1. Sc2O3 (Pbcn): Hartree-Fock (remark: doubtful: it includes the strain energy of another functional's geometry) relative energy E_rel (reference: Pbca structure) 21.73 meV/atom